{"compound": "the aqueous equilibrium [TaO(OH)4(H2O)]⁻ + H2O2 ⇌ [Ta(O2)(OH)4(H2O)]⁻ + H2O", "system": "ligand, in any protonation state: peroxide", "method": "DLPNO-CCSD(T)/CBS//B3LYP-D4 plus ωB97M-V/SMD solvation with no outer waters", "remark": "not checked against measurements, and ωB97M-V/SMD's mean absolute error on binding constants is 8.1 log units", "log K at 25 °C": 5.6}
{"compound": "the reaction SiIN(C(CH3)(NCH(CH3)2))(CH(CH3)2)* → iPr-amd* + SiI* on Si-terminated CoSi2(111)", "system": "iPr-amd: N,N'-diisopropylacetamidinate", "method": "rev-vdW-DF2", "breaking N-Si bond distance at the TS [Å]": 2.43, "absolute value of the transition-state imaginary frequency, frozen slab [1/cm]": 106, "net atomic Bader charges summed over the adsorbate in the transition state [e]": -0.66, "zero-point energy correction to the forward activation energy [eV]": -0.05}
{"compound": "gas-phase dissociation Ir(Me-amd)(CO)2 → Ir(CO)2 + Me-amd", "system": "Me-amd: N,N'-dimethylacetamidinato", "method": "PBE0-D3(BJ)//ωB97X-D3(BJ)", "remark": "not checked against measurements", "ΔE_diss(0 K) [eV]": 4.33}
{"compound": "B-tantalum pentoxide", "system": "Zn_Ta, Δμ_i = 0 for all elements, relative to the elemental phases", "method": "rev-vdW-DF2 with HSE06 band edges", "remark": "not checked against measurements", "midgap formation energy [eV]": 7.43, "thermodynamically stable charge state at E_F = E_VBM + E_g/2 [e]": -3}
{"compound": "amorphous In-Ga-Zn-O (In:Ga:Zn = 2:2:1)", "system": "O atom (neighbours Ga at 1.81 Å (which has 4 O), Zn at 1.91 Å (4 O), In at 2.11 Å (6 O)), no defects, quench #3, broadening = 1 eV, energy calibrated to expt. ZnO peak", "method": "r²SCAN with a full core hole", "remark": "not checked against measurements; a learned potential made the glass", "X-ray absorption cross-section σ at O K-edge peak 1 of 3 [Mb]": 1.02, "O K-edge absorption cross section at the 2nd of 3 peaks [Mb]": 0.82, "O K-edge absorption cross section at the 3rd of 3 peaks [Mb]": 0.59}
{"compound": "amorphous indium-zinc oxide (2:1 In:Zn)", "system": "O atom (bonded to 2 In and 2 Zn; 3.39 Å from the defect) at an O vacancy holding two H (charge 0; as two H on metals; the missing O was bonded to 2 In and 2 Zn; nearest metals In at 2.1 Å, Zn at 2.2 Å, Zn at 2.3 Å, In at 2.3 Å and Zn at 3.3 Å)", "method": "DFT (r2SCAN)", "remark": "not checked against measurements; a learned potential made the glass; with the core hole its sign may differ", "initial-state contribution to the O 1s binding energy shift from the average over O atoms in the defect-free film [eV]": -0.29, "initial-state O 1s core-level shift (CLS) from the same atom's binding energy in the pristine structure [eV]": 0.08}
{"compound": "model Ru native oxide: disordered RuO₂ overlayer on Ru(0001), 3.8 OH per nm²", "system": "reaction OH* + BuSH → SBu* + H2O (BuSH = butanethiol), 1.57 nm² periodic slab model", "method": "rev-vdW-DF2//r²SCAN+rVV10", "remark": "not checked against measurements; its electronic state is in doubt; one patch of a glass that a learned potential made; other bonds change too", "ΔE_rxn (separated reactants → separated products) [eV]": -0.72, "byproduct desorption energy, E_des [eV]": 1.03}
{"compound": "C₂H₆_ads → 2 CH₃_ads on PtSi(011) (Si-term., b < a < c)", "method": "RPBE//rev-vdW-DF2", "remark": "not checked against measurements", "reaction energy E_rxn, non-interacting separate adsorbates [eV]": -1.52}
{"compound": "clean Si(001)-2×1 with rebonded SB steps", "system": "reaction SiHCl3(g) → SiCl3* + H* (dissociative adsorption) at two neighbouring rebonded atoms at a step's foot (bare Si and bare Si), 4.73 nm² cell", "method": "r²SCAN+rVV10", "remark": "not checked against measurements; the steps were kept buckled, though a level form with spins is lower in some methods", "adsorption energy prior to reaction, negative for binding [eV]": -0.47}
{"compound": "RuAl", "space_group": "Pm-3m", "system": "randomly placed Al atoms on Ru sites, 6.1 per 100 lattice sites, or 12% of the Ru sites, atoms at rest, averaged over directions", "method": "LDA + Kubo-Greenwood on PBEsol geometries", "remark": "not checked against measurements", "ρ_res [μΩ cm]": 57.0, "ratio of residual resistivity ρ_0 to defect content [μΩ cm per % of sites]": 9.3}
{"compound": "amorphous SiO₂ with 4.1 OH per 100 Å² of surface", "system": "reaction O-H* + Ru(dmbd)(CO)3 → O-Ru(CO)3(dmbd·H)* (Ru(dmbd)(CO)3 = tricarbonyl(2,3-dimethylbutadiene)ruthenium) at a full inhibitor layer of bis(dimethylamino)dimethylsilane (bound by SiMe2(NMe2)2 + H* → SiC4H12N* + C2H7N; 2.1 per nm²), lateral cell area 1.45 nm², under 10 Pa of gas", "method": "transition-state theory on ωB97M-V//r²SCAN+rVV10", "remark": "not checked against measurements; one patch of a glass that a learned potential made; the product can fall back, so it assumes a further step that takes 1 s; the slab has a lower form; with estimated vibrations", "log10 of the net rate per site in s⁻¹ at 150 °C, for this reaction in the absence of competing ones": -27.2, "log10 of the net rate per site in s⁻¹ at 250 °C, for this reaction in the absence of competing ones": -22.7, "log10 of the net rate per site in s⁻¹ at 350 °C, for this reaction in the absence of competing ones": -20.1}
{"compound": "gas-phase reaction PdCp(allyl) + H2O → PdCp(OH) + propene", "method": "PBE0-D3(BJ)", "remark": "not checked against measurements; a ground state's spin is unsure", "heat of reaction at 298 K (ΔH, negative if exothermic) [kJ mol⁻¹]": 154.5, "reaction entropy at a temperature of 298 K and a pressure of 1 bar [J/(mol K)]": 57}
{"compound": "pristine (100) surface of TiN", "system": "inhibitor layer of 1,3-dimethylimidazol-2-ylidene (bound by IMe → C5H7N2* + ½ H2), 1.78 nm² periodic slab model", "method": "optB88-vdW//r²SCAN+rVV10", "remark": "r2SCAN+rVV10 missed its lab check on layers' densities and losses", "stepwise reaction energy per added molecule for a coverage increase from 3.4 to 3.9 molecules/nm² [eV]": 0.00}
{"compound": "gaseous Ge(OMe)⁻", "system": "triplet, anion of: methoxogermanium", "method": "B2GP-PLYP-D3(BJ)//ωB97X-D3(BJ)", "remark": "the singlet is spin-contaminated, so the true gap is probably about twice this", "electronic energy of the singlet state with respect to the triplet state [eV]": 0.21}
{"compound": "clean W(110) surface", "system": "reaction C5HF6O2* + H2O → Hhfac + OH* at a full inhibitor layer of hexafluoroacetylacetone (enol) (bound by Hhfac → C5HO2F6* + ½ H2; 2.0 per nm²), 1.48 nm² periodic slab model", "method": "r²SCAN+rVV10", "H–O separation at the saddle point for the bond that forms [Å]": 1.09, "d_TS(O–H) of the bond cleaved in the reaction [Å]": 1.42, "O-W interatomic distance at the TS geometry (min. of 4 bonds broken in the reaction) [Å]": 2.13, "longest oxygen–tungsten distance in the transition state among the 4 such bonds broken in the reaction [Å]": 2.25, "C-W interatomic distance at the TS geometry (min. of 4 bonds broken in the reaction) [Å]": 2.18, "longest carbon–tungsten distance in the transition state among the 4 such bonds broken in the reaction [Å]": 2.50}
{"compound": "surface step MoO₂(CH₃)Br* + H* → MoO₂Br* + CH₄* on the (111) face of molybdenum", "method": "rev-vdW-DF2", "breaking Mo-C bond distance at the TS [Å]": 2.34, "C-H bond length in the transition state (forming bond) [Å]": 1.59, "absolute value of the transition-state imaginary frequency, frozen slab [1/cm]": 1020, "net atomic Bader charges summed over the adsorbate in the transition state [e]": -1.94, "zero-point energy correction to the forward activation energy [eV]": 0.02}
{"compound": "AlBrI_ads → AlI_ads + Br_ads on aluminum-terminated Al₃Ta(110)", "method": "rev-vdW-DF2", "remark": "this method missed its lab check", "activation energy (E_a) relative to the adsorbed reactant state [eV]": 0.42}
{"compound": "Y₂CoGa₈", "space_group": "P4/mmm, No. 123", "system": "DFT-r2SCAN optimised crystal structure", "method": "r²SCAN+SOC", "resistivity–mean free path product for transport along a, constant-λ approximation [×10⁻¹⁶ Ω m²]": 11.4, "resistivity–mean free path product for transport along c, constant-λ approximation [×10⁻¹⁶ Ω m²]": 31.8, "constant-mean-free-path ρλ (harmonic mean over the three principal axes) [×10⁻¹⁶ Ω m²]": 14.5}
{"compound": "C interstitial at the coincidence interface between tetragonal WSi₂(110) and Ta-terminated TaN(0001) (WC structure)", "system": "one solute per 0.71 nm² of interface, lattice-matched at 4:9 surface cells with a 0.2° twist, mismatch strain of 3.1% and 2.3% taken up by TaN", "method": "RPBE", "remark": "not checked against measurements; an idealized interface, with no sites tried inside the TaN", "interstitial segregation energy from bulk WSi₂ at the lowest-energy segregation site (negative if exothermic) [eV]": -4.14}
{"compound": "Al3Sc", "system": "(243) surface, L12 structure, unreconstructed, vicinal to (111), lowest-energy edge termination in PBEsol at midway chemical potentials, whose least coordinated atom is Sc with 6 neighbours, with 0.33 more Sc atoms per period than the crystal and its terraces would have", "method": "r²SCAN+rVV10 on rescaled PBEsol geometries", "remark": "not checked against measurements", "surface formation energy (chemical potentials midway between the pure elements' limits) [J m-2]": 1.70}
{"compound": "one Ne atom on free-standing graphene with a ten-atom hole (two fused rings) whose 8 rim atoms each carry one H", "method": "HSE06-D3(BJ) on r²SCAN+rVV10 geometries", "remark": "r2SCAN+rVV10 missed its lab check on the few such cases measured", "E(physisorbed system) − E(clean surface) − E(free adsorbate) [eV]": -0.041}
{"compound": "F on O's site in amorphous In-Ga-Zn oxide (In:Ga:Zn = 4:1:1)", "system": "at an O site originally bonded to Ga at 1.85 Å, Ga at 1.87 Å, In at 2.13 Å", "method": "DFT (r2SCAN)", "remark": "a learned potential made the glass; not checked against measurements; one site in one model; in a larger cell the conduction band may take its electrons; includes a lasting rearrangement of the glass", "trap depth E_c − E_t (+1/−1) [eV]": -1.84}
{"compound": "bare Rh(111)", "system": "O atom (bonded to 3 Rh of the surface) of reacted N2O (split into N2 (on Rh) and O (on Rh)), coverage 1.01 per nm²", "method": "r²SCAN ΔSCF on r²SCAN+rVV10 geometries", "remark": "other products may be lower", "Fermi-referenced O 1s XPS binding energy calibrated to a single measured peak [eV]": 529.78}
{"compound": "wz-ZnO with La and compensating vacancies on 8.33% and 4.17% of the cation lattice sites, respectively", "system": "fully relaxed, single Zn₄₂La₄O₄₈ SQS", "method": "DFT (LDA)", "remark": "not checked against measurements", "piezoelectrically stiffened longitudinal sound velocity along the c axis [km s⁻¹]": 6.13}